{"compound": "a-InGaZnO4 obtained at a quenching rate of 3 K ps⁻¹", "system": "O atom (bonded to 2 In and 1 Ga; 3.75 Å from the defect) at interstitial H (charge +1; as a hydroxyl; nearest metals Zn at 2.4 Å, Zn at 2.4 Å, In at 2.5 Å, Ga at 2.6 Å and Ga at 2.9 Å)", "method": "r²SCAN", "remark": "such values missed their lab check; a learned potential made the glass; includes a lasting rearrangement of the glass; the sign means little, as η is near 1", "¹⁷O quadrupole coupling constant (C_Q) [MHz]": -3.66, "asymmetry parameter η of the electric field gradient tensor": 0.90}
{"compound": "amorphous In-Ga-Zn oxide (In:Ga:Zn = 2:1:1)", "system": "O atom (bonded to 2 In and 2 Zn; 2.37 Å from the defect) at an O vacancy (charge +2; the missing O was bonded to 2 In and 1 Zn; nearest metals In at 2.2 Å, Zn at 2.4 Å, In at 2.4 Å, In at 3.1 Å and Zn at 3.2 Å)", "method": "r²SCAN", "remark": "such values missed their lab check; a learned potential made the glass", "¹⁷O quadrupole coupling constant (C_Q) [MHz]": 2.95, "asymmetry parameter η of the electric field gradient tensor": 0.15}
{"compound": "amorphous InGaO_x (In/Ga = 1/1)", "system": "O atom (bonded to 2 In and 1 Ga; 3.43 Å from the defect) at an O vacancy (charge +2; the missing O was bonded to 4 In; nearest metals In at 2.1 Å, In at 2.2 Å, In at 2.5 Å, In at 2.7 Å and Ga at 3.7 Å)", "method": "HSE06 on r2SCAN geometries", "remark": "such values missed their lab check; a learned potential made the glass", "¹⁷O quadrupole coupling constant (C_Q) [MHz]": 5.05}
{"compound": "amorphous InZnO_x (In/Zn = 5/1)", "system": "O atom (bonded to 3 In at 2.05 to 2.17 Å), defect-free, quenched sample 1", "method": "LAK on r2SCAN geometries", "remark": "such values missed their lab check; a learned potential made the glass", "¹⁷O quadrupole coupling constant (C_Q) [MHz]": -4.24}